First-principles data

At the r2SCAN+rVV10 level, La3Te2S in C2/m shows an ε_2 at 3 eV excluding the intraband (Drude) term of 3.7 and an ε_2 at 5 eV excluding the intraband (Drude) term of 7.7.